[r2SCAN+rVV10] Sr2AgCl6 in #14: magnetic moment on the silver atom = 0.38 μB
[r2SCAN meta-GGA] CoNi5Ir6 in #71: magnetic moment on the cobalt atom = 2.13 μB
[r2SCAN meta-GGA] YbTiSbO6 in #149: magnetic moment on the ytterbium atom = 0.94 μB
[r2SCAN meta-GGA] MgFeRh2 in #123: magnetic moment on the magnesium atom = -0.04 μB, magnetic moment on the iron atom = 3.43 μB, magnetic moment on the rhodium atom = 0.68 μB
[r2SCAN meta-GGA] Ir2FeGa in #123: magnetic moment on the iridium atom = 0.53 μB, magnetic moment on the iron atom = 3.39 μB
[r2SCAN meta-GGA] YWMnSi2 in #119: magnetic moment on the yttrium atom = -0.11 μB, magnetic moment on the tungsten atom = -0.17 μB, magnetic moment on the manganese atom = 3.11 μB, magnetic moment on the silicon atom = -0.04 μB
[r2SCAN meta-GGA] CrSbS in #198: magnetic moment on the chromium atom = 2.92 μB, magnetic moment on the antimony atom = -0.12 μB, magnetic moment on the sulfur atom = -0.06 μB
[r2SCAN+U] NpPuO5 in #15: magnetic moment on the neptunium atom = 1.60 μB, magnetic moment on the plutonium atom = 2.75 μB
[r2SCAN+rVV10] Cs3Pu3SnS8 in R-3m: magnetic moment on the plutonium atom = 4.63 μB, magnetic moment on the tin atom = 0.03 μB
[r2SCAN meta-GGA] Y2ScSi2 in #127: magnetic moment on the yttrium atom = 0.06 μB, magnetic moment on the scandium atom = 0.18 μB
[r2SCAN meta-GGA] ScCo4Ag in F-43m: magnetic moment on the scandium atom = -0.42 μB, magnetic moment on the cobalt atom = 1.84 μB, magnetic moment on the silver atom = -0.05 μB
[r2SCAN+U] K4NaNp3O8 in #166: magnetic moment on the neptunium atom = 2.90 μB
[r2SCAN meta-GGA] TaFe3 in Fm-3m: magnetic moment on the tantalum atom = -0.53 μB
[r2SCAN+U] Ba2CuCr2F14 in #15: magnetic moment on the copper atom = -0.88 μB, magnetic moment on the chromium atom = 1.69 μB
[r2SCAN+U] NaCrO(PO4) in C2/c: magnetic moment on the chromium atom = 1.77 μB
[r2SCAN meta-GGA] Li4CeY3S8 in R-3m: magnetic moment on the cerium atom = 0.98 μB
[r2SCAN meta-GGA] MnCo5Al4 in #123: magnetic moment on the manganese atom = 3.17 μB
[r2SCAN+rVV10] Rb2HgNpCl6 in #148: magnetic moment on the neptunium atom = 2.87 μB
[r2SCAN meta-GGA] EuAl3(BO3)4 in #5: magnetic moment on the europium atom = 5.97 μB
[r2SCAN+U] Ac3Ni2ScO9 in P-3m1: magnetic moment on the nickel atom = 1.15 μB
[r2SCAN meta-GGA] CeCoOs in #74: magnetic moment on the cerium atom = -0.60 μB, magnetic moment on the cobalt atom = 1.49 μB, magnetic moment on the osmium atom = 0.20 μB
[r2SCAN meta-GGA] TiFe2Pd6 in #69: magnetic moment on the titanium atom = -0.28 μB, magnetic moment on the iron atom = 3.44 μB
[r2SCAN+U] Pb3Mn5V2O16 in #164: magnetic moment on the vanadium atom = 0.07 μB
[r2SCAN meta-GGA] Ba2RhRuO6 in #12: magnetic moment on the rhodium atom = 0.22 μB, magnetic moment on the ruthenium atom = 1.43 μB
[r2SCAN meta-GGA] Ba4FeOs2O12 in R-3m: magnetic moment on the iron atom = 3.84 μB, magnetic moment on the osmium atom = -0.55 μB
[r2SCAN meta-GGA] MnNiP6 in #12: magnetic moment on the manganese atom = 1.20 μB, magnetic moment on the nickel atom = -0.16 μB
[r2SCAN+U] Cs2CuFe3F12 in #2: magnetic moment on the copper atom = -0.77 μB
[r2SCAN meta-GGA] Pu2Hf2O5S2 in I4/mmm: magnetic moment on the plutonium atom = 4.55 μB, magnetic moment on the sulfur atom = -0.05 μB
[r2SCAN meta-GGA] VNiRh2 in R-3m: magnetic moment on the nickel atom = 0.50 μB, magnetic moment on the rhodium atom = 0.14 μB
[r2SCAN meta-GGA] ZnAlCr4S8 in #216: magnetic moment on the chromium atom = 2.88 μB
[r2SCAN+rVV10] LiInPaBr6 in #163: magnetic moment on the protactinium atom = 0.97 μB
[r2SCAN meta-GGA] CsPt(PO4)2 in #148: magnetic moment on the platinum atom = 0.23 μB